## Cd4HgS4Se (010) surface (Cm), 8.3-Å-thick slab
r2SCAN meta-GGA results
ionization potential (IP): 6.1 eV

## AgBi2Se3Cl (010) surface (P21/m), 8.2-Å-thick slab
r2SCAN meta-GGA results
ionization potential (IP): 5.3 eV

## potassium hafnium oxide KHfO3 (C2/c), (110) slab, 7.7-Å-thick slab
LAK results
ionization potential (IP): 4.4 eV

## KScSe2 (P-3m1), (10-10) surface, 13.6 Å film
r2SCAN meta-GGA results
ionization potential (IP): 5.2 eV